Simulation summary

* single Ru adatom on bare bixbyite In2O3(111), not restricted to non-reactive adsorption: DFT (PBEsol) (remark: the same calculation in r2SCAN+rVV10 missed its lab check; it reacts with the surface, and a lower structure may well be missing) E_b = E_slab + E_atom − E_slab+atom 4.84 eV
* Al_1 on Mo(110), before reaction with the surface: r2SCAN+rVV10 (remark: this method missed its lab check) E_b = E_slab + E_atom − E_slab+atom 4.21 eV
* single Sb adatom on clean TiN(100), before reaction with the surface: RPBE (remark: the same calculation in r2SCAN+rVV10 missed its lab check) E_b = E_slab + E_atom − E_slab+atom 1.85 eV
* Ti_1 on W(110), before reaction with the surface: RPBE (remark: the same calculation in r2SCAN+rVV10 missed its lab check) E_b = E_slab + E_atom − E_slab+atom 4.92 eV
* single Ir adatom on clean RuAl(110), before reaction with the surface: RPBE (remark: the same calculation in r2SCAN+rVV10 missed its lab check) E_b = E_slab + E_atom − E_slab+atom 5.31 eV
* a single Ru adatom on β-Si3N4(0001) with 6.0 Si-H and 6.0 NH per nm², including any reaction with the surface: rev-vdW-DF2 (remark: the same calculation in r2SCAN+rVV10 missed its lab check; it reacts with the surface, and a lower structure may well be missing) E_b = E_slab + E_atom − E_slab+atom 2.75 eV
* one Co adatom on Si(110):H (one H on each surface Si), not restricted to non-reactive adsorption: DFT (PBEsol) (remark: the same calculation in r2SCAN+rVV10 missed its lab check; it reacts with the surface, and a lower structure may well be missing) E_b = E_slab + E_atom − E_slab+atom 4.32 eV
* single Rh adatom on α-cristobalite SiO2(101) with 4.9 Cl per nm², before reaction with the surface: rev-vdW-DF2 (remark: the same calculation in r2SCAN+rVV10 missed its lab check; rests on an intact structure that is metastable against reacting with the surface) E_b = E_slab + E_atom − E_slab+atom 1.66 eV
* a single W adatom on fluorinated α-Al2O3(0001), with 15.3 bridging F per nm², unreacted with the surface: DFT (PBEsol) (remark: the same calculation in r2SCAN+rVV10 missed its lab check) E_b = E_slab + E_atom − E_slab+atom 0.01 eV
* single Al adatom on monolayer h-BN, before reaction with the surface: r2SCAN+rVV10 (remark: this method missed its lab check) E_b = E_slab + E_atom − E_slab+atom 0.30 eV
* isolated Ru atom on pristine W2N(001) (tetragonal, prototype β-Mo2N), before reaction with the surface: RPBE (remark: the same calculation in r2SCAN+rVV10 missed its lab check; rests on an intact structure that is metastable against reacting with the surface; the surface is metastable, as it has a lower form) E_b = E_slab + E_atom − E_slab+atom 5.11 eV
* a single W adatom on monolayer 1T-SnS2, including any reaction with the surface: HSE06+D3(BJ)//r2SCAN+rVV10 (remark: the same calculation in r2SCAN+rVV10 missed its lab check; it reacts with the surface, and a lower structure may well be missing) E_b = E_slab + E_atom − E_slab+atom 6.42 eV
* a single Ir adatom on bare AlN(10-10), unreacted with the surface: DFT (PBEsol) (remark: the same calculation in r2SCAN+rVV10 missed its lab check) E_b = E_slab + E_atom − E_slab+atom 4.52 eV
* single Cu adatom on a MoS2 monolayer, before reaction with the surface: r2SCAN+rVV10 (remark: this method missed its lab check) E_b = E_slab + E_atom − E_slab+atom 1.78 eV
* Ni_1 on Cu(111), before reaction with the surface: RPBE (remark: the same calculation in r2SCAN+rVV10 missed its lab check) E_b = E_slab + E_atom − E_slab+atom 2.58 eV
* isolated Rh adatom on clean Ta-terminated θ-TaN(0001), before reaction with the surface: RPBE (remark: the same calculation in r2SCAN+rVV10 missed its lab check) E_b = E_slab + E_atom − E_slab+atom 6.20 eV